According to revPBE, an ultrathin sheet of Mo1 Se2 (+3% biaxial strain in its plane) has an E$_{vac}$ − E$_{VBM}$ of 5.29 eV.

At the PET-OMat-S (machine-learned potential) level, SnGe (F-43m) (remark: without LO-TO splitting) shows a highest-frequency Γ mode without LO–TO splitting of 221 1/cm.

At the r²SCAN level, monoclinic Bi2 Cr1 Mn1 O6 (C2/c, No. 15) shows a magnetization M of 0.70 μB per atom.

According to GGA-PBE, tetragonal Mo4 Si3 V1 (I4/mcm, No. 140) has a V/N of 14.1 Å3/atom.

At the GGA-PBEsol level, trigonal Co2 Ge6 Ni1 (P$\bar{3}$m1, No. 164) (on the lattice of Co2NiSi6) shows a density of states N(E) averaged over approximately E$_F$ ± 0.2 eV of 0.230 states/eV per atom.

According to GGA-PBE, orthorhombic Ag1 Mo1 (Cmmm, No. 65) (-2% biaxial strain in the (100) plane) (remark: doubtful) has an average in-plane stress (σ$_{xx}$ + σ$_{yy}$)/2 (tensile > 0) of -0.488 GPa.

At the GGA-PBE level, orthorhombic Fe1 Mn1 Ni1 Pt1 (Pmmm, No. 47) shows a density of states N(E) averaged over approximately E$_F$ ± 0.2 eV of 1.087 states/eV per atom, a spin polarization P close to the Fermi level of -42.15 % and a largest single-site spin moment (m$_{max}$) of 3.340 μ_B.

According to AM05, rhombohedral Ga1 In2 Li4 Sb1 (R$\bar{3}$m, No. 166) has a theoretical band gap E$_g$ of 0.00 eV.

According to GGA-PBE, monoclinic Mg1 O4 Sn3 (Cm, No. 8) (remark: doubtful) has a hole effective mass m$_h$* harmonically averaged over directions of 1.458 mₑ.

At the TPSS level, cubic Ag1 Li3 (Fm$\bar{3}$m, No. 225) (remark: doubtful: it includes the strain energy of another functional's geometry) shows a ΔE relative to P63/mmc of -3.95 meV per atom.

According to GGA-PBEsol, tetragonal As2 Br3 Ca6 Cl3 (P4mm, No. 99) has an effective mass of electrons of 0.40 mₑ.

According to PW91, trigonal Ga1 Li1 Sb2 Se5 (P3m1, No. 156) (remark: doubtful: it includes the strain energy of another functional's geometry) has a formation enthalpy of -0.45 eV per atom.

According to rev-vdW-DF2, monoclinic Ge1 Mg3 O4 (Cm, No. 8) has a V/N of 13.6 Å3/atom.

According to GGA-PBE, monoclinic Cd2 Mg1 Se1 Te2 (Cm, No. 8) (+1.5% uniaxial strain along [010]) has a V/N of 33.8 Å3/atom.

According to MACE-MPA-0 (machine-learned potential), monoclinic Cd2 Mg1 S5 Zn2 (C2/m, No. 12) has a V/N of 18.6 Å3/atom.

According to PBE+D3(BJ), trigonal Hf1 Se8 Zr3 (P$\bar{3}$m1, No. 164) (-0.8% biaxial strain in the (0001) plane) has a lattice parameter a of 7.409 Å, a c of 6.065 Å, a calculated density of 6.243 g/cm^3, an average nearest-neighbor distance of 2.670 Å, a shortest Hf nearest-neighbour distance of 2.664 Å and a distance from Hf to its farthest first-shell neighbor of 2.664 Å.

At the Stillinger-Weber (force field) level, monoclinic Se1 Te1 Zn2 (Pm, No. 6) (-2.25% biaxial strain in the (001) plane, other dimensions held) shows a total energy per atom referenced to zero strain of 15.44 meV per atom and an average in-plane stress (σ$_{xx}$ + σ$_{yy}$)/2 (tensile > 0) of -4.543 GPa.

According to r²SCAN, orthorhombic C1 N5 V7 W1 (Amm2, No. 38) has a density of states N(E) averaged over approximately E$_F$ ± 0.4 eV of 0.532 states/eV per atom.

At the HSE level, an ultrathin sheet of Br1 P1 Pb1 Ti1 (remark: doubtful: this k-mesh is coarse for a metal) shows a work function of 3.93 eV.

At the HSEsol level, cubic PbTiO3 (Pm-3m) shows a theoretical smallest valence-to-conduction band gap at the same k-point of 2.732 eV.

According to DFT-LDA, orthorhombic Al1 Ga6 Sb7 (Imm2, No. 44) has a V/N of 27.9 Å3/atom.

At the GFN1-xTB (tight binding) level, monoclinic Ga3 O6 Sc1 (Cm, No. 8) shows a V/N of 10.3 Å3/atom.

According to SevenNet-0 (machine-learned potential), orthorhombic Ba1 O6 Ru2 Sr1 (Amm2, No. 38) has an isotropic shear modulus μ (Hill approximation) of 54.74 GPa, a Hill Young's modulus E$_H$ of 144.7 GPa, a polycrystalline Poisson's ratio ν (Hill average) of 0.322, a longitudinal acoustic velocity (polycrystalline average) of 5.620 km/s, a transverse wave speed c$_T$ in a polycrystalline solid of 2.879 km/s and a θ$_D$ from the mean sound velocity of 406.8 K.

At the GGA-PBEsol level, orthorhombic Cl3 P3 Sr2 Zr2 (Amm2, No. 38) (at 0.5 GPa) shows a theoretical band gap E$_g$ of 0.00 eV.